First-principles data

* w-aluminum nitride, Sc_{Al}-N_{i}, charge +2, spin 1/2, about Cs symmetry, nucleus: N with 4 Al at 1.84 to 1.91 Å, 3.02 Å from the atom with the most spin, mean of 2 alike: HSE ¹⁴N A-tensor eigenvalue of smallest magnitude 1.22 MHz, ¹⁴N principal hyperfine coupling constant (middle by magnitude) 1.24 MHz, ¹⁴N HFC tensor principal value of greatest magnitude 4.13 MHz, core polarisation term of the ¹⁴N isotropic HFCC -0.82 MHz